Compound  Space group  Case  Method  Remark  Result
ZnMg₂GeO₄  C2/m  -  RPA@r2SCAN  -  ΔE_f -1.98 eV per atom
Ni₃Pt₅  Cmmm  spin-restricted  BLYP  -  average DOS within approximately ±0.4 eV of the Fermi level 1.782 states/eV per atom
Au₂C₃S₃  P-1  -  BEEF-vdW  -  calculated band-gap energy 0.00 eV
ZnMg₃N₂O  P4/mmm  -  r²SCAN  -  modulus of rigidity (Hill average) 73.27 GPa; Young's modulus (Voigt–Reuss–Hill average) 185.3 GPa; elastic constant C11 279.9 GPa; elastic constant C12 19.03 GPa; elastic constant C13 65.26 GPa
Ir3Co4Ag  Cm  -  r²SCAN  -  volume per atom 13.1 Å^3/atom
Mn₄N  Pm-3m  uniaxially strained by +1.6% along [111], zero transverse strain  r²SCAN  doubtful  strain energy 1.939 meV atom⁻¹; tension-positive uniaxial stress 3.093 GPa
In3AlP2Sb2  P3m1  -  PET-OMAD-S (machine-learned potential)  -  modulus of rigidity (Hill average) 20.71 GPa; Young's modulus (Voigt–Reuss–Hill average) 54.93 GPa; elastic constant C11 76.50 GPa; elastic constant C12 40.17 GPa; elastic constant C13 34.10 GPa; elastic constant C33 106.6 GPa
1T-HfS₂  -  -  r2SCAN+D3(BJ)  -  conduction-band effective mass 0.61 m0